With r2SCAN ΔSCF on HSE06 geometries, we obtain for a Si atom (bonded to 1 H at 1.48 Å and 3 Si at 2.32 to 2.35 Å; bonded to the added H; 4.7 Å into the Si0.75Ge0.25 from the Si0.75Ge0.25/SiO2 interface at the channel's upper face) at N on Si's site with added H (charge 0; 3.2 Å into the Si0.75Ge0.25 from the Si0.75Ge0.25/SiO2 interface at the channel's upper face) in a stack of HfO2/SiO2 on Si0.75Ge0.25(001) strained to Si (remark: atoms' shifts narrowly missed their lab check; one small model of the interface; the alloy is an ordered stand-in; the frozen core made Si's shifts 12% too large in test molecules) a ΔEB(Si 2p) relative to the same atom in the defect-free system of -0.31 eV.
Calculations on a Si atom (bonded to 3 O at 1.64 to 1.69 Å and 1 N at 1.67 Å; bonded to the added N; 0.6 Å into the amorphous SiO2 from the interface) at an O vacancy with added N (charge -1; 0.3 Å into the monoclinic HfO2 from the interface) in a stack of monoclinic HfO₂(001) film on an amorphous SiO₂ substrate with HSE06 ΔSCF (remark: atoms' shifts narrowly missed their lab check; one small model of the interface; the frozen core made Si's shifts 12% too large in test molecules) yield a ΔEB(Si 2p) relative to the same atom in the defect-free system of -1.25 eV.
With PBEsol ΔSCF on HSE06 geometries, we obtain for a Si atom (bonded to 4 O at 1.60 to 1.64 Å; 6.1 Å from the defect's centre; 3.5 Å into the amorphous SiO2 from the other interface) at interstitial H (charge +1; 3.1 Å into the amorphous SiO2 from the interface) in a stack of nitrided 4H-SiC(112̄0)/SiO₂ stack (remark: atoms' shifts narrowly missed their lab check; one small model of the interface; the frozen core made Si's shifts 12% too large in test molecules) a ΔEB(Si 2p) relative to the same atom in the defect-free system of 0.44 eV, an initial-state part of the defect-induced Si 2p BE shift (same atom, with vs. without the defect) of 0.46 eV and a final-state term of ΔEB(Si 2p) relative to the same atom in the defect-free model of -0.02 eV.
Calculations on a Si atom (bonded to 3 Si at 2.33 to 2.36 Å; 2.2 Å from the defect's centre; 2.9 Å into the Si from the interface) at a Si vacancy (charge -1; spin moment 1 μB; 2.9 Å into the Si from the interface) in a stack of SiO2 on Si(110) with PBEsol ΔSCF on HSE06 geometries (remark: atoms' shifts narrowly missed their lab check; one small model of the interface; the mean of any spin-split line; the frozen core made Si's shifts 12% too large in test molecules) yield a ΔEB(Si 2p) relative to the same atom in the defect-free system of -0.88 eV.